DFT results

Within LAK ΔSCF on r2SCAN geometries, an O atom (of a hydroxyl; neighbours Ga at 1.84 Å (which has 4 O), Zn at 2.00 Å (5 O); H at 1.001 Å; 1.0 Å from the defect) at interstitial H (charge -1; as a hydroxyl; nearest metals Ga at 2.2 Å, In at 2.5 Å, Zn at 2.6 Å, Ga at 2.7 Å and Ga at 2.8 Å) in amorphous InGaZnO$_4$ quenched at 3 K/ps (remark: a learned potential made the glass; it may ionize in a larger cell; metals trap two of the electrons, and in HSE06 such forms are almost never as stable as charge +1; includes a lasting rearrangement of the glass; without the cell's charged background, about 0.2 eV higher per unit of positive charge) is found to have a XPS chemical shift ΔE$_b$ of the O 1s level relative to its mean in the defect-free film of 1.29 eV.
Within r2SCAN+rVV10, the reaction N-AlCl2* + N2H4 → N-AlCl(NHNH2)* + HCl (co-reactant's ligand exchange; following N-H* + AlCl3 → N-AlCl2* + HCl; the grafted Al is bonded to one N and two NH2 of the surface) on AlN(10-10), with one NH2 on each top Al and one H on each top N (0.93 nm² cell) is found to have a ZPE(TS) − ZPE(adsorbed state) of 0.03 eV, a ΔZPE of the transition state relative to the separated reactants of 0.10 eV, a ZPE correction to the adsorption energy of the unreacted adsorbed state of 0.07 eV and a zero-point vibrational contribution to the energy of reaction, from isolated reactants to isolated products of -0.13 eV.
Within RPBE-D3//r2SCAN+rVV10, SiPh(OMe)3 adsorbed on amorphous SiO2 with 4.1 Si-CH3 per nm² (coverage 0.69 × 10¹⁴ cm⁻², molecular state) (remark: not checked against measurements; one small patch, and a learned potential made the glass) is found to have an E$_{ads}$ (negative for stable adsorption) of -0.87 eV.
Within ωB97M-V//ωB97X-D3(BJ), the product complex of the vapor-phase ligand redistribution SiHCl$_3$ + Al(C$_2$H$_5$)$_3$ → SiCl$_3$CH$_2$CH$_3$ + AlH(C$_2$H$_5$)$_2$ (singlet spin state) (remark: not checked against measurements) is found to have a H(298 K) − ΣH(free reactants, 298 K) of -60.3 kJ/mol.